Calculated properties

When Ag2GeTe3 (space group No. 36) is calculated with MACE-MPA-0 (machine-learned potential), the bulk elastic modulus is 33 GPa.
When Ag4PbSiS6 (space group No. 8) is calculated with MACE-MPA-0 (machine-learned potential), the bulk elastic modulus is 44 GPa.
We ran PET-OMat-S (machine-learned potential) on Sr2MgAg (space group No. 160) and found that its bulk elastic modulus is 17 GPa.
When ZrAuPb (space group P-6m2) is calculated with PBEsol, the bulk elastic modulus is 107 GPa.
We ran PBEsol on Ti2Ru3IrAl2 (space group No. 119) and found that its bulk elastic modulus is 237 GPa.
We ran PBEsol on ordered BaHf0.5Ti0.5RhSb2 (space group No. 21) and found that its bulk elastic modulus is 63 GPa.
When Ta3Ir4Cu (space group Pmmm) is calculated with HISS, the bulk elastic modulus is 302 GPa.
We ran PBEsol on GaAl5Sb6 (space group Pmm2) and found that its bulk elastic modulus is 54 GPa.